{"compound": "Pt7InSb2", "space_group": "I4/mmm", "system": "(118) surface", "method": "r2SCAN+rVV10", "γ_surf [J m⁻²]": 1.44}
{"compound": "Sc2Al", "space_group": "P63/mmc", "system": "(10-12) surface", "method": "r²SCAN", "γ_surf [J m⁻²]": 1.46}
{"compound": "Heusler LiNi2Ge", "space_group": "Fm-3m", "system": "(210) surface, no spin", "method": "r²SCAN", "γ_surf [J m⁻²]": 1.50}
{"compound": "B2 VFe", "system": "(2 1 1)-oriented surface", "method": "r²SCAN", "γ_surf [J m⁻²]": 2.67}